crystal  system  theory  remark  result
WCl6 on an initially clean (100) surface of TiN  undissociated, 0.86 molecules/nm²  r2SCAN+rVV10  at best metastable, as a reacted form is lower in r2SCAN+rVV10  deformation energy of the surface 0.69 eV; deformation energy of the adsorbate 1.79 eV; interaction energy of the deformed adsorbate and surface -7.19 eV; nonlocal dispersion term of the adsorption energy -0.67 eV
CH4 adsorbed on α-cristobalite SiO2(101) with 4.9 single silanols per nm²  coverage 0.61 per nm², intact  r2SCAN+rVV10  -  deformation energy of the surface 0.02 eV; deformation energy of the adsorbate 0.00 eV; interaction energy of the deformed adsorbate and surface -0.19 eV; nonlocal dispersion term of the adsorption energy -0.09 eV; zero-point energy change on adsorption 0.03 eV; highest harmonic wavenumber of the adsorbate 3152 cm-1
SnCl4 on an initially clean (110) surface of RuAl  undissociated, 1.00 molecules/nm²  r2SCAN+rVV10  partly dissociated, with a bond stretched by over 18%; at best metastable, as a reacted form is lower in r2SCAN+rVV10  deformation energy of the surface 0.22 eV; deformation energy of the adsorbate 3.95 eV; interaction energy of the deformed adsorbate and surface -8.03 eV; nonlocal dispersion term of the adsorption energy -0.61 eV; zero-point energy change on adsorption -0.01 eV; highest harmonic wavenumber of the adsorbate 371 cm-1
SiMe3(OMe) adsorbed on β-Si3N4(0001) with 6.0 F and 6.0 NH per nm²  undissociated, 0.67 molecules/nm²  r2SCAN+rVV10  -  deformation energy of the surface 0.02 eV; deformation energy of the adsorbate 0.07 eV; interaction energy of the deformed adsorbate and surface -0.61 eV; nonlocal dispersion term of the adsorption energy -0.35 eV
ClF3 adsorbed on bare anatase TiO2(101)  coverage 0.86 per nm², intact  r2SCAN+rVV10  at best metastable, as a reacted form is lower in r2SCAN+rVV10  deformation energy of the surface 0.41 eV; deformation energy of the adsorbate 0.48 eV; interaction energy of the deformed adsorbate and surface -2.10 eV; nonlocal dispersion term of the adsorption energy -0.27 eV; zero-point energy change on adsorption 0.03 eV; highest harmonic wavenumber of the adsorbate 639 cm-1
NO adsorbed on bare AlN(10-10)  coverage 1.08 per nm², intact  r2SCAN+rVV10  -  deformation energy of the surface 0.61 eV; deformation energy of the adsorbate 1.71 eV; interaction energy of the deformed adsorbate and surface -3.94 eV; nonlocal dispersion term of the adsorption energy -0.13 eV; zero-point energy change on adsorption 0.06 eV; highest harmonic wavenumber of the adsorbate 1025 cm-1
SiMe3F adsorbed on bare CoSi2(111), ending in a Si-Co-Si trilayer  undissociated, 0.91 molecules/nm²  r2SCAN+rVV10  -  deformation energy of the surface 0.00 eV; deformation energy of the adsorbate 0.00 eV; interaction energy of the deformed adsorbate and surface -0.37 eV; nonlocal dispersion term of the adsorption energy -0.27 eV
O2 adsorbed on a free monolayer of MoS2, with one top S in 16 missing  coverage 0.72 per nm², intact  r2SCAN+rVV10  -  deformation energy of the surface 0.46 eV; deformation energy of the adsorbate 1.12 eV; interaction energy of the deformed adsorbate and surface -3.79 eV; nonlocal dispersion term of the adsorption energy -0.24 eV; zero-point energy change on adsorption 0.08 eV; highest harmonic wavenumber of the adsorbate 893 cm-1
adsorbed SF6 on bare Ir(111)  undissociated, 0.98 molecules/nm²  r2SCAN+rVV10  at best metastable, as a reacted form is lower in r2SCAN+rVV10  deformation energy of the surface 0.00 eV; deformation energy of the adsorbate 0.00 eV; interaction energy of the deformed adsorbate and surface -0.31 eV; nonlocal dispersion term of the adsorption energy -0.26 eV
C2H4 adsorbed on hydroxylated hexagonal La2O3(0001), with 10.0 OH per nm²  coverage 0.83 per nm², intact  r2SCAN+rVV10  one of several forms of this termination; the surface is metastable, as it has a lower form  deformation energy of the surface 0.03 eV; deformation energy of the adsorbate 0.00 eV; interaction energy of the deformed adsorbate and surface -0.39 eV; nonlocal dispersion term of the adsorption energy -0.19 eV; zero-point energy change on adsorption 0.04 eV; highest harmonic wavenumber of the adsorbate 3208 cm-1
RuCp2 adsorbed on bare MgO(100)  coverage 0.71 per nm², intact  r2SCAN+rVV10  -  deformation energy of the surface 0.00 eV; deformation energy of the adsorbate 0.01 eV; interaction energy of the deformed adsorbate and surface -0.59 eV; nonlocal dispersion term of the adsorption energy -0.36 eV
SiH2 adsorption complex on OH-covered amorphous Al2O3, with 7.2 OH groups/nm²  undissociated, 0.90 molecules/nm²  r2SCAN+rVV10  one small patch, and a learned potential made the glass; the surface is metastable, as it has a lower form; at best metastable, as a reacted form is lower in r2SCAN+rVV10; a bond of the surface opens  deformation energy of the surface 0.56 eV; deformation energy of the adsorbate 0.02 eV; interaction energy of the deformed adsorbate and surface -2.76 eV; nonlocal dispersion term of the adsorption energy -0.23 eV; zero-point energy change on adsorption 0.14 eV; highest harmonic wavenumber of the adsorbate 2051 cm-1
SiMe2Cl2 adsorbed on fluorinated monoclinic HfO2(-111), with 18.3 F per nm²  coverage 0.76 per nm², intact  r2SCAN+rVV10  the surface is metastable, as it has a lower form  deformation energy of the surface 0.13 eV; deformation energy of the adsorbate 0.03 eV; interaction energy of the deformed adsorbate and surface -0.74 eV; nonlocal dispersion term of the adsorption energy -0.38 eV
SF4 adsorbed on bare Co(0001)  coverage 1.19 per nm², intact  r2SCAN+rVV10  at best metastable, as a reacted form is lower in r2SCAN+rVV10  deformation energy of the surface 0.07 eV; deformation energy of the adsorbate 0.66 eV; interaction energy of the deformed adsorbate and surface -1.70 eV; nonlocal dispersion term of the adsorption energy -0.38 eV; zero-point energy change on adsorption -0.02 eV; highest harmonic wavenumber of the adsorbate 681 cm-1
AlMe2(OiPr) adsorbed on Si(100)-(2×1), with one OH and one H on each dimer, and every OH on the same side of the row  undissociated, 0.85 molecules/nm²  r2SCAN+rVV10  -  deformation energy of the surface 0.25 eV; deformation energy of the adsorbate 0.41 eV; interaction energy of the deformed adsorbate and surface -2.37 eV; nonlocal dispersion term of the adsorption energy -0.44 eV
Hf(NMe2)4 adsorbed on Mo(110), with half a layer of O in threefold hollows (2×1)  coverage 0.89 per nm², intact  r2SCAN+rVV10  partly dissociated, with a bond stretched by over 18%; at best metastable, as a reacted form is lower in r2SCAN+rVV10  deformation energy of the surface 0.78 eV; deformation energy of the adsorbate 2.83 eV; interaction energy of the deformed adsorbate and surface -6.94 eV; nonlocal dispersion term of the adsorption energy -1.38 eV
CO2 adsorbed on bare Pt(111)  coverage 0.94 per nm², intact  r2SCAN+rVV10  -  deformation energy of the surface 0.00 eV; deformation energy of the adsorbate 0.00 eV; interaction energy of the deformed adsorbate and surface -0.27 eV; nonlocal dispersion term of the adsorption energy -0.17 eV; zero-point energy change on adsorption 0.01 eV; highest harmonic wavenumber of the adsorbate 2384 cm-1
SiMe4 adsorbed on bare NiSi(010), in the setting Pnma, whose b is the shortest axis  undissociated, 0.89 molecules/nm²  r2SCAN+rVV10  the thin slab distorts; the surface is metastable, as it has a lower form  deformation energy of the surface 0.04 eV; deformation energy of the adsorbate 0.02 eV; interaction energy of the deformed adsorbate and surface -0.58 eV; nonlocal dispersion term of the adsorption energy -0.36 eV
atomic O adsorbed on Ru(0001), with a quarter layer of O in hcp hollows (2×2)  coverage 0.99 per nm²  r2SCAN+rVV10  a bond of the surface opens  deformation energy of the surface 0.57 eV; interaction energy of the deformed adsorbate and surface -5.97 eV; nonlocal dispersion term of the adsorption energy -0.13 eV; zero-point energy change on adsorption 0.08 eV; highest harmonic wavenumber of the adsorbate 542 cm-1
Cp2Ru on a clean Cu(111) surface  undissociated, 1.14 molecules/nm²  r2SCAN+rVV10  -  deformation energy of the surface 0.01 eV; deformation energy of the adsorbate 0.01 eV; interaction energy of the deformed adsorbate and surface -0.79 eV; nonlocal dispersion term of the adsorption energy -0.53 eV
C2H6 adsorbed on the clean m-ZrO2(-111) surface  undissociated, 0.75 molecules/nm²  r2SCAN+rVV10  -  deformation energy of the surface 0.02 eV; deformation energy of the adsorbate 0.02 eV; interaction energy of the deformed adsorbate and surface -0.45 eV; nonlocal dispersion term of the adsorption energy -0.22 eV
CHF3 adsorbed on H-terminated Ge(100)-(2×1) with one H per dimer atom  undissociated, 0.78 molecules/nm²  r2SCAN+rVV10  -  deformation energy of the surface 0.00 eV; deformation energy of the adsorbate 0.00 eV; interaction energy of the deformed adsorbate and surface -0.22 eV; nonlocal dispersion term of the adsorption energy -0.15 eV; zero-point energy change on adsorption 0.01 eV; highest harmonic wavenumber of the adsorbate 3109 cm-1
H2O adsorbed on hydroxylated wurtzite ZnO(10-10), with 3.0 terminal OH, 3.0 bridging OH and 3.0 H2O per nm²  undissociated, 0.75 molecules/nm²  r2SCAN+rVV10  -  deformation energy of the surface 0.45 eV; deformation energy of the adsorbate 0.04 eV; interaction energy of the deformed adsorbate and surface -1.15 eV; nonlocal dispersion term of the adsorption energy -0.11 eV; zero-point energy change on adsorption 0.11 eV; highest harmonic wavenumber of the adsorbate 3768 cm-1
CF4 on an initially clean (111) surface of Cu2O  undissociated, 0.81 molecules/nm²  r2SCAN+rVV10  the surface is metastable, as it has a lower form  deformation energy of the surface 0.00 eV; deformation energy of the adsorbate 0.00 eV; interaction energy of the deformed adsorbate and surface -0.28 eV; nonlocal dispersion term of the adsorption energy -0.19 eV; zero-point energy change on adsorption 0.01 eV; highest harmonic wavenumber of the adsorbate 1252 cm-1